Task: estimate the a collision-limit estimate on PBE0-D3(BJ) result for the gas-phase reaction PdMe2(PMe3)2 → PdMe2(PMe3) + PMe3 (remark: not checked against measurements).
Answer: log10 of an upper bound on the high-pressure rate constant in s⁻¹ (200 °C) 4.1, log10 of an upper bound on the high-pressure rate constant in s⁻¹ (300 °C) 6.9 and log10 of an upper bound on the high-pressure rate constant in s⁻¹ (400 °C) 8.8

Q: What does a collision-limit estimate on ωB97M-V//PBE0-D3(BJ) give for the gas-phase reaction ZrCl3Br → ZrCl2Br + Cl (remark: not checked against measurements)?
A: The log10 of an upper bound on the high-pressure rate constant in s⁻¹ (200 °C) is -34.8, the log10 of an upper bound on the high-pressure rate constant in s⁻¹ (300 °C) is -25.8 and the log10 of an upper bound on the high-pressure rate constant in s⁻¹ (400 °C) is -19.4.

Task: estimate the a collision-limit estimate on CCSD(T)//PBE0-D3(BJ) result for the gas-phase reaction SnH3(OH) → SnH2(OH) + H (remark: not checked against measurements).
Answer: log10 of an upper bound on the high-pressure rate constant in s⁻¹ (200 °C) -17.9, log10 of an upper bound on the high-pressure rate constant in s⁻¹ (300 °C) -11.9 and log10 of an upper bound on the high-pressure rate constant in s⁻¹ (400 °C) -7.6

Q: What does a collision-limit estimate on ωB97M(2)//PBE0-D3(BJ) give for the gas-phase reaction SeH(nPr) → SeH + nPr (remark: not checked against measurements)?
A: The log10 of an upper bound on the high-pressure rate constant in s⁻¹ (200 °C) is -11.7, the log10 of an upper bound on the high-pressure rate constant in s⁻¹ (300 °C) is -6.5 and the log10 of an upper bound on the high-pressure rate constant in s⁻¹ (400 °C) is -2.9.

Q: What does a collision-limit estimate on ωB97M(2)//PBE0-D3(BJ) give for the gas-phase reaction In(mmp)3 → In(mmp)2 + mmp (mmp: 1-methoxy-2-methyl-2-propoxo) (remark: not checked against measurements)?
A: The log10 of an upper bound on the high-pressure rate constant in s⁻¹ (200 °C) is -19.3, the log10 of an upper bound on the high-pressure rate constant in s⁻¹ (300 °C) is -12.1 and the log10 of an upper bound on the high-pressure rate constant in s⁻¹ (400 °C) is -7.1.

Task: estimate the a collision-limit estimate on r²SCAN-D4//PBE0-D3(BJ) result for the gas-phase reaction ZnClBr → ZnBr + Cl (remark: not checked against measurements).
Answer: log10 of an upper bound on the high-pressure rate constant in s⁻¹ (200 °C) -29.9, log10 of an upper bound on the high-pressure rate constant in s⁻¹ (300 °C) -21.8 and log10 of an upper bound on the high-pressure rate constant in s⁻¹ (400 °C) -16.0

Q: What does a collision-limit estimate on ωB97M-V//PBE0-D3(BJ) give for the gas-phase reaction VOF3 → VOF2 + F (remark: not checked against measurements)?
A: The log10 of an upper bound on the high-pressure rate constant in s⁻¹ (200 °C) is -33.0, the log10 of an upper bound on the high-pressure rate constant in s⁻¹ (300 °C) is -24.2 and the log10 of an upper bound on the high-pressure rate constant in s⁻¹ (400 °C) is -17.9.

Q: What does a collision-limit estimate on CCSD(T)//PBE0-D3(BJ) give for the gas-phase reaction As(nPr)Cl2 → AsCl2 + nPr (remark: not checked against measurements)?
A: The log10 of an upper bound on the high-pressure rate constant in s⁻¹ (200 °C) is -8.6, the log10 of an upper bound on the high-pressure rate constant in s⁻¹ (300 °C) is -3.6 and the log10 of an upper bound on the high-pressure rate constant in s⁻¹ (400 °C) is -0.1.